DFT results

Sr4SiGeO8 [Cmmm, orthorhombic] was studied in DFT-PBEsol, where its volume per atom equals 12.4 Å^3/atom.